amorphous HfO<sub>2</sub> with 6.7 OH nm⁻² after the reaction O-H* + MoOF<sub>4</sub> → O-MoOF<sub>3</sub>* + HF, reaction MoOF3* + H2 → MoHF3(OH)*, 1.19 nm² cell
functional: r²SCAN+rVV10
remark: not checked against measurements; one patch of a glass that a learned potential made; the precursor's own reaction is doubtful
barrier height measured from the adsorbed state: 1.91 eV
E<sub>TS</sub> relative to the separated reactants: 1.82 eV
reaction energy from the separated reactants to the adsorbed products: 0.66 eV

OH-terminated amorphous SiO<sub>2</sub> (4.1 OH nm⁻²), reaction O-H* + Ru(tmm)(CO)3 → O-Ru(CO)3(tmm·H)* (Ru(tmm)(CO)3 = tricarbonyl(trimethylenemethane)ruthenium) at a full inhibitor layer of (dimethylamino)dimethyl(octyl)silane (bound by SiMe2(nOct)(NMe2) + H* → SiC10H23* + C2H7N; 2.8 per nm²), less one molecule per cell,, 1.45 nm² cell
functional: optB88-vdW//r²SCAN+rVV10
remark: not checked against measurements; one patch of a glass that a learned potential made; the reference layer relaxed to a lower form; the slab has a lower form
E<sub>TS</sub> relative to the separated reactants: 0.70 eV
barrier height measured from the adsorbed state: 1.65 eV
change in transition-state energy on inhibition, inhibited minus uninhibited, most favourable site on each surface: 0.80 eV
reaction energy from the separated reactants to the adsorbed products: -0.66 eV

clean TiN(100) surface, reaction Mo(CO)6 → Mo(CO)5* + CO* at a full inhibitor layer of benzenethiol (bound by PhSH → C6H5S* + ½ H2; 2.8 per nm²), 1.78 nm² cell, gas at 10 Pa
functional: transition-state theory on rev-vdW-DF2//r²SCAN+rVV10
remark: not checked against measurements; from a constrained structure, not a true saddle; its electronic state is in doubt; the inhibitors move aside, over an unknown barrier; the product can fall back, so it assumes a further step that takes 1 s; with estimated vibrations
log10 of the net turnover frequency in s⁻¹ at 150 °C, neglecting competing reactions: -19.3
log10 of the net turnover frequency in s⁻¹ at 250 °C, neglecting competing reactions: -18.7
log10 of the net turnover frequency in s⁻¹ at 350 °C, neglecting competing reactions: -18.2

bare W(110), reaction C11H26NSi* + H2O → C11H27NOSi + H* at a full inhibitor layer of (dimethylamino)dimethyl(octyl)silane (bound by SiMe2(nOct)(NMe2) → SiC11H26N* + CH3*; 1.3 per nm²), 1.48 nm² cell
functional: rev-vdW-DF2//r²SCAN+rVV10
remark: r2SCAN+rVV10 missed its lab check on layers' densities and losses; crowded by its periodic images; the reference surface relaxed to a lower form
E<sub>TS</sub> relative to the separated reactants: 1.14 eV

bare Ru(0001) surface, tricarbonyl(trimethylenemethane)ruthenium adsorbed on a full inhibitor layer of phenylphosphonic acid (bound by PhPO3H2 → PC6H6O3* + ½ H2; 1.9 per nm²), 1.57 nm² cell
functional: transition-state theory on optB88-vdW//r²SCAN+rVV10
remark: not checked against measurements; with estimated vibrations
activation energy for molecular desorption from the Arrhenius equation at 250 °C: 0.64 eV
log10(k<sub>des</sub>/s⁻¹) for molecular desorption at 150 °C: 9.9
log10(k<sub>des</sub>/s⁻¹) for molecular desorption at 250 °C: 11.4
log10(k<sub>des</sub>/s⁻¹) for molecular desorption at 350 °C: 12.4